Ag$_3$Au$_2$Mg$_2$ (C2/m), (100)-oriented surface, 8.8 Å thin film
functional: PBEsol
vacuum work function: 3.59 eV

Ti$_5$V$_7$ (P-3m1), (10-10)-oriented surface, 12.9 Å thin film
functional: r²SCAN
vacuum work function: 4.04 eV